DFT-PBEsol gives Hg3Mg3Se5Te in P3m1, no. 156 a compression modulus of 47 GPa.

DFT-PBEsol predicts that AgZrNb in I4mm, no. 107 (on the lattice of HfZrAg) has a basal-plane resistivity scaling figure of merit (ρ0λ) of 8.344 10⁻¹⁶ Ω m² and a ρλ product along [001] of 11.15 10⁻¹⁶ Ω m².

MACE-MPA-0 (machine-learned potential) gives Ag3SbO4 in R3c (remark: doubtful) a compression modulus of 72 GPa.

B3PW91 predicts that palladium diphosphide in C2/c, no. 15 (-2.4% uniaxial strain along [001], other dimensions held) has a theoretical minimum direct band gap of 1.854 eV.